r2SCAN + Landauer transport run on Σ77 (645)[11-2] symmetric tilt grain boundary in bcc W (remark: this method missed its lab check; may not be converged) finished: area-normalized resistance = 1.37 fΩ m², mean probability of electron backscattering at the interface = 53.5 %, areal Landauer conductance = 0.3908 ×10¹⁵ S/m²
HSE run on zincblende SiGe in #216, P incorporated on the Si sublattice neighboring H at an interstitial site, an ordered alloy, charge +1, spin 1/2, about C3v symmetry, nucleus: Ge with 4 Si at 2.39 to 2.40 Å, 3.62 Å from the atom with the most spin, mean of 3 alike (remark: this charge is never the stable one) finished: site spin magnetisation (Voronoi-cell integration) = 0.022 electrons, PAW-sphere s spin population of the atom = 0.003 electrons, p-orbital spin population in the atom's PAW sphere = 0.007 electrons, integrated d spin density inside the atomic PAW sphere = 0.002 electrons
RPBE run on an N dangling bond (backed by two Ga and one Al) near the interface of Al2O3 on Al0.25Ga0.75N(0001), 1.1 Å into the Al0.25Ga0.75N from interface 2, the N face, (000-1), of Al0.25Ga0.75N against Al2O3, total charge 0, reaction: N• + H2 → N-H + H (remark: one path at one site in one model; the start was held apart, and is no minimum; a doubtful saddle; no saddle lies above both ends; not checked against measurements) finished: Ea,fwd = 0.00 eV
r²SCAN run on amorphous InGaZnO_x (In/Ga/Zn molar ratio 1/1/4), Zn atom (bonded to 4 O; 3.55 Å from the defect) at interstitial H (charge -1; as H on metal; nearest metals Zn at 1.7 Å, In at 1.9 Å, Zn at 2.5 Å, In at 2.9 Å and Zn at 3.2 Å) (remark: not checked against measurements; a learned potential made the glass; usually not the lowest form at this charge; without the cell's charged background, about 0.2 eV higher per unit of positive charge; with the core hole its sign may differ) finished: Zn 1s binding energy shift in the initial-state approximation, relative to the Zn mean in the pristine film = 0.59 eV, initial-state chemical shift of the Zn 1s XPS binding energy from the same atom's defect-free value = 0.43 eV